compound  space group  case  functional  calculated band gap [eV]  experimental value
V5Mo4  P-3m1  on the lattice of Nb5Mo4  HISS  0.00  -
BaLuP2O8  P-3m1  -1% biaxial strain in the (0001) plane  HSE03+SOC  0.00  -
CrAs2Se6  R3  +2.4% biaxial strain in the (0001) plane  hybrid DFT (HSE06)  0.00  -
tetragonal cadmium metaborate  I4/m  uniaxial ε_[001] = -3.6%, ε⊥ = 0  GLLB-SC  4.85  -
orthorhombic Li₄Rb₃KTe₄  Pmm2  -  DFT (PBEsol)  2.33  -
trigonal Sn₇In₂  P-31m  (0001)-plane biaxial strain: +1%  hybrid DFT (HSE06)  0.00  -
rhombohedral ZnMgO₂  R3m  -  GW (G₀W₀@HSE06)  4.03  Mg0.5Zn0.5O (alloy): band gap 4.5 eV (film, metastable solid solution)
monoclinic C₂H₂Cl₄  P2₁/c  -  rVV10  4.81  -
tetragonal Ir₅Rh₃  I-4m2  -  hybrid DFT (HSE06)  0.00  -
hexagonal Al₂Ir₃Ta  P6₃/mmc  -  hybrid DFT (HSE06)  0.00  -
rhombohedral Zn₄S₃Te  R3m  under 6 GPa pressure  hybrid DFT (HSE06)  1.32  -
germanium-III  -  -  DFT (LDA)  0.43  -